Computed values

Formula  Space group  Functional  net spin moment [μB per atom]
NaAgTe  Pnma  r2SCAN+rVV10  0.0